{"formula": "free-standing (011) slab of polar orthorhombic (Pca21) HfO2 with 8 cation layers", "case": "polar c axis, 37 Å² surface cell with 4 H2O adsorbed per face and 1 H⁺ moved from the P+ face to the P− face", "xc": "r²SCAN+rVV10", "remark": "not checked against measurements", "average Bader charge per cation in cation layer 7 from the P+ surface [e]": 2.66, "average Bader charge per cation in cation layer 8 from the P+ surface [e]": 2.66}
{"formula": "decomposition of surface-bound AlCl3 to surface-bound AlCl2 and chlorine adatom on W(110)", "xc": "harmonic transition-state theory on r²SCAN+rVV10//rev-vdW-DF2", "remark": "the same calculation in rev-vdW-DF2 missed its lab check on barriers; it probably has a faster way to split", "log10 kf(200 °C) in s⁻¹": 12.2, "log10 kf(300 °C) in s⁻¹": 12.3, "log10 kf(400 °C) in s⁻¹": 12.4, "log10 of the reaction probability per gas-surface collision at 300 °C": 0.0}
{"formula": "N in the core of the Σ13 (431)[-111] STGB in FCC Cu", "case": "interstitial, 1.02 solute atoms/nm²", "xc": "LAK + Landauer transport", "remark": "the same calculation in r2SCAN missed its lab check on pure metals' clean boundaries; the solute changed the boundary's structure; may not be converged", "added area-specific resistance vs. the undoped boundary [fΩ m²]": 0.123, "specific resistance [fΩ m²]": 0.270, "mean electron reflection probability [%]": 23.8, "Landauer conductance per unit cross-sectional area [×10¹⁵ S/m²]": 0.8811}
{"formula": "polar Pca2₁ phase of Hf0.5Zr0.5O2 with 3.12 cat.% Ga and 3.12 cat.% Ta", "case": "0 GPa, Hf15Zr15GaTaO64 quasirandom supercell, single configuration, single domain, 1-axis on the long axis, 3-axis on the polarization vector as defined from cubic fluorite", "xc": "r2SCAN", "remark": "not checked against measurements", "second-order elastic constant C11 [GPa]": 337, "second-order elastic constant C22 [GPa]": 392, "second-order elastic constant C33 [GPa]": 392, "second-order elastic constant C23 [GPa]": 127, "second-order elastic constant C13 [GPa]": 96, "second-order elastic constant C12 [GPa]": 126}
{"formula": "α-cristobalite SiO2(101) with 4.9 Q3 silanols per nm² before adsorption, after taking up 0.6 HF per nm²", "case": "1.63 nm² surface cell", "xc": "HSE06//r²SCAN+rVV10", "change in the vacuum level from the unmodified surface, with potentials aligned deep in the slab [eV]": 0.16}
{"formula": "monoclinic HfO2, space group P21/c, doped with scandium (6.25% of cation sites) and containing 1.56% compensating oxygen vacancies", "case": "in-plane cell vectors of the polar phase's (111) plane scaled by +3% biaxial strain, own orientation of lowest energy, one special quasi-random Hf30Sc2O63 cell", "xc": "r2SCAN", "remark": "not checked against measurements", "mean strain-clamped static permittivity, electronic plus ionic": 18.7, "static relative permittivity perpendicular to the film plane, strain held fixed, long axis inclined about 55° and twofold axis about 55° to the normal, the normal within the obtuse monoclinic angle": 18.7, "mean electronic dielectric constant": 4.62, "ε_min^S (static, smallest principal value)": 15.4, "second-largest principal static permittivity at constant strain": 19.3, "ε_max^S (static, largest principal value)": 21.4}
{"formula": "TiN", "sg": "Fm-3m", "case": "in tension along [100], other stresses relaxed", "xc": "PBEsol", "remark": "past the first instability in r2SCAN", "true tensile stress at 10% strain [GPa]": 33.6, "true tensile stress at 12.5% strain [GPa]": 35.4, "true tensile stress at 15% strain [GPa]": 35.6, "true tensile stress at 17.5% strain [GPa]": 34.7}
{"formula": "low-density amorphous structure of InGaZnO4 at 5.24 grams per cubic centimetre", "case": "O atom (bonded to 2 In and 2 Ga; to 1 In and 2 Ga without the defect; 3.04 Å from the defect) at an O vacancy holding two H (charge +2; as one H on metal and a hydroxyl; the missing O was bonded to 2 Ga and 2 Zn; nearest metals Ga at 1.8 Å, Ga at 1.9 Å, Zn at 2.6 Å, Zn at 3.4 Å and Zn at 3.6 Å)", "xc": "r2SCAN", "remark": "such values missed their lab check; a learned potential made the glass; includes a lasting rearrangement of the glass", "C_Q(¹⁷O) [MHz]": -3.24, "EFG tensor asymmetry": 0.62}
{"formula": "RhAl", "sg": "Pm-3m", "case": "Rh vacancy", "xc": "RPBE", "remark": "the same calculation in r2SCAN missed its lab check on diffusion in compounds", "Em [eV]": 3.16, "Ea of diffusion including the defect formation energy, stoichiometric compound at 300 °C [eV]": 3.92}
{"formula": "adsorbed layer of P atoms on Co/Si-terminated CoSi2(110)", "case": "surface cell area 1.21 nm²", "xc": "rev-vdW-DF2", "remark": "not checked against measurements; the surface itself rearranges", "ΔEf per adsorbate at 16.5 nm^-2 vs. PH3(g) and H2(g), mean [eV]": -0.45}
{"formula": "clean Si(001)-2×1", "case": "reaction SiH3CH3(g) → SiH2CH3* + H* (dissociative adsorption; SiH2CH3 goes to the Sn atom and H to the Si atom) at the two atoms of one dimer (bare Si and bare Sn), 2.36 nm² cell", "xc": "HSE06-D3(BJ)//r²SCAN+rVV10", "remark": "not checked against measurements", "E_ads before reaction (negative = bound) [eV]": -0.73, "reaction energy relative to the separated reactants, product at the best site found [eV]": -1.84}
{"formula": "reaction Mo(CH2CHCH2)Cp(CO)2* → Mo(CH2CHCH2)(CO)2* + (Cp)* on Mo(321)", "xc": "harmonic transition-state theory on optB88-vdW//rev-vdW-DF2", "remark": "the same calculation in rev-vdW-DF2 missed its lab check on barriers; the barrier may be far too high, as the path may not begin at the reactant's lowest pose", "log10 kf(200 °C) in s⁻¹": 5.2, "log10 kf(300 °C) in s⁻¹": 6.8, "log10 kf(400 °C) in s⁻¹": 8.0, "log10(k_rev/s⁻¹) at 300 °C, per site at unit coverages": -7.5, "log10 of the reaction probability per gas-surface collision at 300 °C": 0.0}